Simulation summary

crystal, space group, system, theory, result
Pd2Te3, R-3, "(10-10) surface, 8.1 Å film", r²SCAN, calculated bandgap energy 0.00 eV
Mg₄PtCu, "I422, no. 97", "(1 0 0) face, 12.8 Å thick layer", HSE12s, electron work function 3.39 eV